DFT results

C16H11BrO in P1 by DFT-LDA (remark: doubtful: it includes the strain energy of another functional's geometry) -> E_form -0.1 eV per atom
barium lutetium oxide (Ba2Lu2O5) in Ima2, #46 by SevenNet-0 (machine-learned potential) -> E_form -3.2 eV per atom
GeSnSTe in P4/mmm, #123 by SCAN -> E_form -0.1 eV per atom
B6As in R-3m by PET-OMAD-S (machine-learned potential) -> E_form -0.2 eV per atom
Cs3PSeS2 in Cc by DFT-LDA (remark: doubtful: it includes the strain energy of another functional's geometry) -> E_form -1.0 eV per atom
Ag4Sn in R-3m by DFT (PBEsol) -> E_form 0.1 eV per atom
Ba2Fe2OSe2H2 in I4/mmm, #139 by DFT-LDA (remark: doubtful: it includes the strain energy of another functional's geometry) -> E_form -0.9 eV per atom
PdCuSn6 in R-3 by hybrid DFT (HSE06) -> E_form 0.0 eV per atom
HfZr7N8O4 in Imm2, #44 by DFT (PBEsol) -> E_form -2.2 eV per atom
palladium copper silicide (PdCu2Si) in I4/mmm, #139 by WC (remark: doubtful: it includes the strain energy of another functional's geometry) -> E_form -0.3 eV per atom
AlGaTe2 in Cm by vdW-DF2 (remark: doubtful: it includes the strain energy of another functional's geometry) -> E_form -0.4 eV per atom
chalcopyrite cadmium silicon arsenide by DFT (PBEsol) -> E_form -0.1 eV per atom; vs experimental value: formation enthalpy -0.193 eV/atom
NaCaLuH6 in P-6 by DFT (PBEsol) -> E_form -0.6 eV per atom
PbSi7C2 in Imm2 by AM05 (remark: doubtful: it includes the strain energy of another functional's geometry) -> E_form 0.3 eV per atom
Ga5B3N7As in P3m1, #156 by DFT (r2SCAN) (remark: doubtful: it includes the strain energy of another functional's geometry) -> E_form -0.4 eV per atom
YNi7Al4 intermetallic in Pm, #6 by hybrid DFT (HSE06) -> E_form -0.5 eV per atom